Calculations on Re₃H (space group No. 164) with r2SCAN yield a mass density of 20.27 g/cc, an energy above the convex hull of competing phases of 19 meV per atom, an E_coh of 6.22 eV/atom and an electronic DOS g(EF) of 0.46 per eV per atom.

Calculations on Sc₅Zr₃N₈ (space group No. 166) with r2SCAN yield a mass density of 5.45 g/cc, an energy above the convex hull of competing phases of 3 meV per atom, an E_coh of 6.85 eV/atom and an electronic DOS g(EF) of 0.21 per eV per atom.

With r2SCAN+U, we obtain for W2O3 (space group R-3c) a mass density of 11.84 g/cc and an energy above the convex hull of competing phases of 275 meV per atom.

Calculations on CuBe₃AlO₅ (space group No. 156) with r2SCAN+U yield a mass density of 4.10 g/cc and an energy above the convex hull of competing phases of 5 meV per atom.

Calculations on TlTmTe2 (space group R-3m) with r2SCAN+rVV10 yield a mass density of 7.81 g/cc and an energy above the convex hull of competing phases of -51 meV per atom. In the lab, TlTmTe2 (R-3m) shows a density of 7.58 g/cm³ (α-NaFeO2 type, X-ray density).

Calculations on Th11Fe12C18 (space group I-43m) with r2SCAN yield a mass density of 9.81 g/cc, an energy above the convex hull of competing phases of 40 meV per atom, an E_coh of 6.55 eV/atom and an electronic DOS g(EF) of 0.39 per eV per atom.

With r2SCAN, we obtain for CaLa₃Rh₄O₁₄ (space group No. 53) a mass density of 6.50 g/cc, an energy above the convex hull of competing phases of 16 meV per atom, an E_coh of 5.55 eV/atom and an electronic DOS g(EF) of 0.18 per eV per atom.

With r2SCAN, we obtain for Al3Ti2SbSiO13 (space group P3) a mass density of 3.94 g/cc and an E_coh of 6.12 eV/atom.

With r2SCAN, we obtain for MgP₂N₄ (space group No. 148) a mass density of 3.14 g/cc, an energy above the convex hull of competing phases of 19 meV per atom and an E_coh of 4.78 eV/atom.

Calculations on Rb₂CdGeS₄ (space group No. 29) with r2SCAN+rVV10 yield a mass density of 3.65 g/cc, an energy above the convex hull of competing phases of 21 meV per atom and an E_coh of 3.44 eV/atom.

With HSE06, we obtain for InP₈N₁₄ (space group No. 25) a mass density of 3.14 g/cc and an energy above the convex hull of competing phases of -1 meV per atom.

Calculations on (SF₃)(BF₄) (space group No. 197) with r2SCAN+rVV10 yield a mass density of 1.31 g/cc, an energy above the convex hull of competing phases of 33 meV per atom and an E_coh of 4.09 eV/atom.

Calculations on CaAl₄Ti₅N₁₀ (space group No. 156) with r2SCAN yield a mass density of 4.27 g/cc, an energy above the convex hull of competing phases of 42 meV per atom, an E_coh of 6.10 eV/atom and an electronic DOS g(EF) of 0.25 per eV per atom.

With r2SCAN, we obtain for ZrTaMn₂Ni₄Sb₄ (space group No. 82) a mass density of 8.50 g/cc, an energy above the convex hull of competing phases of 37 meV per atom, an E_coh of 4.50 eV/atom and an electronic DOS g(EF) of 0.32 per eV per atom.

With r2SCAN, we obtain for La₆Ni₆P₁₆S (space group No. 217) a mass density of 5.40 g/cc, an energy above the convex hull of competing phases of 0 meV per atom, an E_coh of 4.84 eV/atom and an electronic DOS g(EF) of 0.14 per eV per atom.

With r2SCAN+U, we obtain for Ca₂Co₁₁O₂₂ (space group No. 2) a mass density of 4.41 g/cc and an energy above the convex hull of competing phases of 86 meV per atom.

With r2SCAN, we obtain for BaSeO3 (space group R3m) a mass density of 5.23 g/cc, an energy above the convex hull of competing phases of 84 meV per atom and an E_coh of 4.60 eV/atom.

Calculations on InMo₃Se₆ (space group No. 38) with r2SCAN yield a mass density of 5.67 g/cc, an energy above the convex hull of competing phases of 109 meV per atom, an E_coh of 4.03 eV/atom and an electronic DOS g(EF) of 0.49 per eV per atom.

With r2SCAN+rVV10, we obtain for Sc₂GeSi (space group No. 38) a mass density of 4.30 g/cc, an energy above the convex hull of competing phases of 8 meV per atom, an E_coh of 5.23 eV/atom and an electronic DOS g(EF) of 0.45 per eV per atom.

With rev-vdW-DF2, we obtain for Tl₂O (space group No. 186) a mass density of 10.00 g/cc and an energy above the convex hull of competing phases of -86 meV per atom. When Tl2O (rhombohedral, R-3m) is measured, the density is 10.36 g/cm³.

Calculations on TaS₃ (space group No. 12) with r2SCAN+rVV10 yield a mass density of 5.86 g/cc, an energy above the convex hull of competing phases of -57 meV per atom, an E_coh of 5.32 eV/atom and an electronic DOS g(EF) of 0.10 per eV per atom. As measured, TaS3 (monoclinic, P21/m) has a density of 6.2 g/cm³ (X-ray diffraction).

With r2SCAN+U, we obtain for ZnBeFe2Si2O8 (space group R3) a mass density of 3.77 g/cc and an energy above the convex hull of competing phases of 26 meV per atom.

With r2SCAN+rVV10, we obtain for Ge₄Te₃S (space group No. 166) a mass density of 5.44 g/cc and an energy above the convex hull of competing phases of 26 meV per atom.

Calculations on YZr₂TaO₈ (space group No. 13) with r2SCAN yield a mass density of 6.53 g/cc, an energy above the convex hull of competing phases of 63 meV per atom and an E_coh of 7.44 eV/atom.